Simulation summary

Ba2TaN3 [C2/c, no. 15] by HSE12s → calculated smallest direct gap 3.045 eV
Rh2Cu5 [P-1, no. 2], platinum at the copper position (next to 8 Cu and 4 Rh), 1 of 20 replaced by PBEsol → substitution energy -0.26 eV
(11-20) HgBiAs surface [P3m1, no. 156], t_film = 4.1 Å by HISS+SOC (remark: doubtful: this k-mesh is coarse for a metal) → ionization energy 4.83 eV
Ni7Ge2Si [I4/mmm, no. 139] by PET-OMat-S (machine-learned potential) → bulk modulus 169 GPa
(010) Ga5PAs2Sb2 surface [Cm, no. 8], t_film = 4.1 Å by PBEsol+D3(BJ) → ionization energy 5.07 eV
Zr5Ru [P4/mmm, no. 123] by BEEF-vdW → density of states within about 0.4 eV of the Fermi level 1.167 states/eV per atom
(110) Ru2NiGeSi2 surface [P4/mmm, no. 123], t_film = 8.4 Å by PBEsol → surface energy 1.31 J/m2
Ti11PbAl4O2 [P4mm, no. 99], middle pair by r2SCAN → lattice constant a 8.455 Å, lattice constant c 7.849 Å, shortest distance between the two Pb atoms 3.168 Å